Computed values

- Ce2CuSbS5 (Ima2): r2SCAN meta-GGA shortest Cu–S bond length 2.22 Å, shortest Sb–S bond length 2.48 Å, shortest Ce–S bond length 2.86 Å
- intermetallic Pt4Cu3Al (I4/mmm): r2SCAN meta-GGA shortest Pt–Al bond length 2.61 Å, shortest Pt–Cu bond length 2.61 Å
- lanthanum gallium phosphide (La5Ga2P) (Pnma): r2SCAN meta-GGA shortest La–P bond length 2.95 Å, shortest La–Ga bond length 3.19 Å
- scandium indium sulfide (Sc6InS4) (Cmcm): r2SCAN meta-GGA shortest Sc–S bond length 2.51 Å, shortest Sc–In bond length 2.95 Å
- ordered Ru2ZnSn0.5Ge0.5 (P4/mmm): r2SCAN meta-GGA shortest Ru–Ge bond length 2.59 Å, shortest Ru–Zn bond length 2.59 Å, shortest Ru–Sn bond length 2.69 Å
- intermetallic SrMgPt2In (I-4m2): r2SCAN meta-GGA minimum Pt–Pt interatomic distance 2.63 Å, shortest Mg–Pt bond length 2.73 Å, shortest Pt–In bond length 2.73 Å, shortest Sr–Pt bond length 3.33 Å
- calcium rhodium gold silicide (CaRhAuSi2) (I-4m2): r2SCAN meta-GGA minimum Si–Si interatomic distance 2.39 Å, shortest Au–Si bond length 2.47 Å, shortest Rh–Si bond length 2.47 Å, shortest Ca–Si bond length 3.19 Å
- yttrium tungsten germanide (YWGe3) (P6_3/mmc): r2SCAN meta-GGA minimum Ge–Ge interatomic distance 2.49 Å, shortest W–Ge bond length 2.58 Å, shortest Y–Ge bond length 3.14 Å
- ordered Sr0.5Ca0.5LaTe2 (P2/m): r2SCAN+rVV10 shortest Ca–Te bond length 3.19 Å, shortest La–Te bond length 3.23 Å, shortest Sr–Te bond length 3.25 Å
- intermetallic Au12Zn3Al (P4/mmm): r2SCAN meta-GGA shortest Au–Al bond length 2.85 Å, minimum Au–Au interatomic distance 2.85 Å, shortest Au–Zn bond length 2.85 Å
- thallium scandium plutonium selenide (Tl3ScPu2Se6) (C2/m): r2SCAN+rVV10 shortest Sc–Se bond length 2.74 Å, shortest Pu–Se bond length 2.91 Å, shortest Tl–Se bond length 3.26 Å
- Ca2Ni3CuSn4 (P-4m2): r2SCAN meta-GGA shortest Ni–Sn bond length 2.50 Å, shortest Cu–Sn bond length 2.57 Å, shortest Ca–Ni bond length 3.33 Å
- K2SrNpS4 (P2/m): r2SCAN+rVV10 shortest Np–S bond length 2.68 Å, shortest Sr–S bond length 2.95 Å, shortest K–S bond length 3.12 Å
- thallium gold bromide (Tl2AuBr5) (C2/m): r2SCAN+rVV10 shortest Au–Br bond length 2.46 Å, shortest Tl–Br bond length 3.15 Å
- AlPS4 (P-42c): r2SCAN+rVV10 shortest P–S bond length 2.06 Å, shortest Al–S bond length 2.26 Å
- lanthanum rhodium palladium arsenide (LaRhPdAs2) (P4/nmm): r2SCAN meta-GGA shortest Rh–As bond length 2.45 Å, shortest Pd–As bond length 2.60 Å, shortest La–As bond length 3.29 Å
- Ac2SiO4(CO3) (P-1): r2SCAN meta-GGA shortest C–O bond length 1.28 Å, shortest Si–O bond length 1.62 Å, shortest Ac–O bond length 2.53 Å
- niobium vanadium iridium boride (Nb3V5Ir4B8) (Pm): r2SCAN meta-GGA minimum B–B interatomic distance 1.76 Å, shortest Ir–B bond length 2.17 Å, shortest V–B bond length 2.26 Å, shortest Nb–B bond length 2.38 Å
- vanadium oxide (V6O13) (C2/m): r2SCAN+U shortest V–O bond length 1.64 Å
- sodium protactinium tin selenide (Na2PaSnSe4) (P2/m): r2SCAN+rVV10 shortest Pa–Se bond length 2.82 Å, shortest Sn–Se bond length 2.97 Å, shortest Na–Se bond length 2.99 Å
- Ti8PdAu3 (P4/mmm): r2SCAN meta-GGA shortest Ti–Pd bond length 2.73 Å, minimum Ti–Ti interatomic distance 2.80 Å, shortest Ti–Au bond length 2.84 Å
- intermetallic Sc3MgIr4 (R-3m): r2SCAN meta-GGA shortest Sc–Ir bond length 2.70 Å, shortest Mg–Ir bond length 2.76 Å
- Ca3PtP2 (Pnma): r2SCAN meta-GGA shortest Pt–P bond length 2.50 Å, shortest Ca–Pt bond length 2.88 Å
- Ti5NbAl2 (I4/mmm): r2SCAN meta-GGA shortest Ti–Nb bond length 2.79 Å, minimum Ti–Ti interatomic distance 2.79 Å, shortest Ti–Al bond length 2.81 Å